## CrAu7 (Fm-3m)
DFT (PBEsol) results
electronic DOS in a window of about ±0.4 eV centered on the Fermi energy: 0.347 states/eV per atom
spin polarization around the Fermi energy: 2.41 %
maximum spin magnetic moment on a single atom: 3.682 μ_B

## Co3NiSi8 (Cmmm)
vdW-DF results
electronic DOS in a window of about ±0.4 eV centered on the Fermi energy: 0.257 states/eV per atom